Computed values

## MgZnSe₂ [#160]
PET-MAD-S 1.6 (machine-learned potential) results
bulk modulus B: 53 GPa

## HfZr₄C₂N₃ [#166]
PET-OMat-S (machine-learned potential) results
bulk modulus B: 230 GPa

## Ca3PbSe [Pm-3m], at 1 GPa
RPBE+D3 results
remark: doubtful: differences from other cells or methods may come from unequal k-meshes, smearings or other settings
bulk modulus B: 36 GPa

## ScInN₂ [#156]
GGA-PBEsol results
bulk modulus B: 139 GPa